DFT results

We ran DFT (LDA) on CuBSSe [Cc] (+1.6% biaxial strain in the (100) plane) and found that its calculated energy gap is 1.31 eV.